At the DFT (r2SCAN) level, the Zr2CO(10-14) surface [R-3m] shows a surface energy γ of 1.69 J/m^2.
According to DFT-PBEsol, the Zr6Cu7Zn16(110) surface [Fm-3m] has a surface energy γ of 1.72 J/m^2.
Experimentally, LaB3O6 (C2/c) has a density of 4.2 g/cm³ (single crystal, X-ray density, X-ray diffraction). At the DFT (r2SCAN) level, LaB3O6 [C2/c] shows a ρ of 4.20 g/cc, an energy above the convex hull of competing phases of 7 meV/atom and a cohesive energy (E_coh) of 6.93 eV atom⁻¹.
According to DFT (r2SCAN), the (112) surface of DyNb2Ga4 [I4/mmm] has a surface energy γ of 1.68 J/m^2.